First-principles data

According to r2SCAN meta-GGA, W_Ta in CaTaNO2 [I4/mcm] (1 in 8) (remark: doubtful) has a calculated maximum gap around the Fermi energy of 0.996 eV. Measurements on undoped CaTaNO2 (Pnma) find an optical gap of 2.48 eV (powder, 298 K, approximate absorption onset, UV-Vis reflectance).

At the OFR2 level, neutral Vac_La in La2FeAlO6 [I4/m] (40-atom cell, from the pure elements) (remark: not the ground state; doubtful: it includes the strain energy of another functional's geometry) shows a formation energy of 9.0 eV.

At the SOGGA level, a (11-20)-oriented surface of TaNbW4 [P-3m1] (9.0 Å film) shows a DOS near EF (about ±0.2 eV) of 0.728 states/eV per atom.

At the optB86b-vdW level, the (110) surface of ZnPo [F-43m] (6.7 Å film) shows a calculated energy gap of 1.0 eV.

According to r2SCAN meta-GGA, Pb_Pd in Pd2TeSe6 [P-31m] (1 in 6) has a DOS near EF (about ±0.4 eV) of 0.402 states/eV per atom.

According to HSE06 hybrid DFT, a (10-10)-oriented surface of ScCu3Ga2 [P6_3/mmc] (10.7 Å film) has a DOS near EF (about ±0.2 eV) of 0.339 states/eV per atom.

According to r2SCAN meta-GGA, WSnO4 [P2_13] has a ΔEf of -2.0 eV atom⁻¹. When WSnO4 (phase not stated) is measured, the formation enthalpy is -1163 kJ/mol (298 K).

At the r2SCAN meta-GGA level, the (010) surface of Ti2Nb2CN3 [C2/m] (6.1 Å film) shows a surface formation energy of 2.9 J m⁻².

At the HSE06 hybrid DFT level, a (11-20)-oriented surface of NaNiO6I [P312] (7.4 Å film) shows an ionization energy of 8.6 eV.

According to HSE06 hybrid DFT, a (101)-oriented surface of NiGe4 [P4/nbm] (5.7 Å film) has a calculated energy gap of 0.0 eV.

At the DFT (PBEsol) level, a (110)-oriented surface of Sc3MnNi2 [P4/mmm] (4.4 Å film) shows a surface formation energy of 1.4 J m⁻².

According to HSE06 hybrid DFT, Sb2NiCS2 [Cm] has a DOS near EF (about ±0.4 eV) of 0.334 states/eV per atom.

At the DFT (PBEsol) level, K3NaO2 [P-3m1] shows an electron band mass of 0.35 m₀.

According to HISS, a (010)-oriented surface of Ag2SnTe3 [Fdd2] (13.5 Å film) has an ionization energy of 5.7 eV.

According to r²SCAN+SOC, neutral Vac_Au in AuAg3 [C2/m] (36-atom cell, Ag-rich) (remark: doubtful: it includes the strain energy of another functional's geometry) has a formation energy of 0.8 eV.

At the TM level, a (100)-oriented surface of RbMgSb [P4/nmm] (17.0 Å film) shows an ionization energy of 3.4 eV.

At the DFT (PBEsol) level, a (010)-oriented surface of TiAg2Cu3Al4 [Cm] (6.2 Å film) shows a DOS near EF (about ±0.2 eV) of 0.476 states/eV per atom.

According to BEEF-vdW, neutral Vac_Sc (13-fold site) in Sc3PtC [Imma] (30-atom cell, from the pure elements) (remark: doubtful: it includes the strain energy of another functional's geometry) has a formation energy of 3.1 eV.

At the PET-OMat-S (machine-learned potential) level, Ru6Co6Cu3Ni [Fmm2] shows a Hill-averaged shear modulus GH of 85.22 GPa, an E_Hill of 222.2 GPa, a frequency of the highest optical mode at Γ in the computed cell of 275.9 cm-1, an energy of mixing ΔE_mix (reference states: Ru3Co3Cu2 and Ru3Co3Ni2, both in space group Pmm2) of 1.393 meV atom⁻¹, a ν (Hill average) of 0.303 and a speed of sound (longitudinal, polycrystalline) of 5.432 km s⁻¹.

At the v2-sregTM level, a (001)-oriented surface of Sc2SbSe [Pmmn] (13.8 Å film) shows a DOS near EF (about ±0.2 eV) of 0.533 states/eV per atom.

According to r2SCAN meta-GGA, P_Si (site 8 of 10) in SnGeSi10 [Pmm2] (1 in 20) has a cell length a of 3.935 Å, a b lattice parameter of 3.902 Å, a lattice parameter c of 16.62 Å, an average bond length at the dopant site (4 nearest neighbors) of 2.457 Å and a volumetric strain based on volume per atom of -0.650 %.

According to HSE06 hybrid DFT, a (100)-oriented surface of RbSr2TaO5 [Immm] (8.0 Å film) has a calculated Eg (direct) of 3.548 eV.

At the AM05 level, neutral Vac_Nb in Nb2PtGa3 [P6_3/mmc] (36-atom cell, from the pure elements) (remark: doubtful: it includes the strain energy of another functional's geometry) shows a formation energy of 3.1 eV.

According to r2SCAN meta-GGA, the (010) surface of La2PtSi2 [C2/m] (4.3 Å film) has an E_vac − EF of 2.4 eV.